Computed values

Sc2Al (space group P63/mmc), Zn substituting for Al, 1 in 12 by MACE-MPA-0 (machine-learned potential) → substitutional energy 0.4 eV
Ga2Al3N2P3 (space group P1), Ge substituting for Al (site 2 of 3), 1 in 9 by LDA (remark: doubtful: it includes the strain energy of another functional's geometry) → substitutional energy 1.9 eV
MoSi2-type Au2Al (space group I4/mmm), Cd substituting for Al, 1 in 16 by AM05 (remark: doubtful: it includes the strain energy of another functional's geometry) → substitutional energy 0.9 eV
Ba3NiO4 (space group R-3c, No. 167), O-site N (N_O) (next to 6 Ba), 1 out of 16 by GGA-PBEsol → substitutional energy 5.4 eV
CsK3Mg2Pb2 (space group Pm, No. 6), Mg-site Sc (Sc_Mg), 1 out of 8 by GGA-PBEsol → substitutional energy 1.1 eV
WAl5 (space group P6322), Pb substituting for Al (site 1 of 3), 1 in 40 by HSE06 (remark: doubtful: it includes the strain energy of another functional's geometry) → substitutional energy 2.7 eV
TiMoS2Te2 (space group P-6m2), Sb substituting for Mo, 1 in 4 by MACE-MPA-0 (machine-learned potential) (remark: doubtful: it includes the strain energy of another functional's geometry) → substitutional energy 3.0 eV
In3GaSe4 (space group P-1, No. 2), In-site Si (Si_In) (site 3 of 3), 1 out of 12 by rVV10 (remark: doubtful) → substitutional energy 1.3 eV
SnSiTe3 (space group P-1, No. 2), Sn-site In (In_Sn), 1 out of 6 by vdW-DF-cx (remark: doubtful: it includes the strain energy of another functional's geometry) → substitutional energy 0.1 eV
RuIn2 (space group P4/mmm, No. 123), In-site Cd (Cd_In), 1 out of 16 by PET-MAD-S 1.6 (machine-learned potential) → substitutional energy 0.5 eV
W3Pd13 (space group Amm2, No. 38), W-site Nb (Nb_W) (next to 11 Pd and 1 W), 1 out of 6 by r²SCAN → substitutional energy -1.5 eV
BaCu2GeSe4 (space group P3121, No. 152), Cu-site Hg (Hg_Cu), 1 out of 6 by GGA-PBEsol → substitutional energy 0.7 eV